DFT results

Task: estimate the r²SCAN+rVV10 result for a thin (110)-oriented layer of indium antimonide (InSb) (roughly 9 Å in thickness, outermost Sb sites occupied by As).
Answer: electron affinity 4.05 eV

Task: estimate the r²SCANh result for the monoclinic InGaO3 (1 0 0) surface (film thickness 6.4 Å).
Answer: electron affinity 4.20 eV

Q: What does WC give for the (0001) surface of SrCd2P2 [P-3m1] (22.0 Å film)?
A: The electron affinity is 3.67 eV.

Q: What does DFT (PBE) give for a 2D sheet of Al5InGa2Se8 (remark: doubtful)?
A: The electron affinity is 3.76 eV.

Q: What does DFT-LDA give for the (010) surface of Ga3Al2P5 [Cm] (7.7 Å film)?
A: The electron affinity is 4.53 eV.

Q: What does DFT (PBE) give for the (1 1 1) surface of germanium (Ge) (H-terminated 13.1 Å slab)?
A: The electron affinity is 3.80 eV.

Q: What does PBE0@PBE give for a 2D sheet of Mo4S5SeTe2 [Cm] (thickness of 2 layers) (remark: doubtful)?
A: The electron affinity is 3.07 eV.

Task: estimate the PBE+D4 result for a sheet of GaS [R-3m] (1 layer).
Answer: electron affinity 3.82 eV

Task: estimate the HSE06@PBE result for the (100) surface of Pb2Si3C5 [C2] (3.7 Å film).
Answer: electron affinity 3.45 eV

Q: What does DFT (PBEsol) give for the ordered MgS0.25Se0.75 (11-20) surface [P-6m2] (film thickness 4.5 Å)?
A: The electron affinity is 3.29 eV.

Task: estimate the PBE+D3(BJ) result for a 2D sheet of Sb2SSeTe [P21/m] (1 layer thick).
Answer: electron affinity 4.45 eV

Q: What does r²SCAN+D3(BJ) give for a 2D sheet of P-gold(I) bromide (thickness of 4 layers)?
A: The electron affinity is 3.56 eV.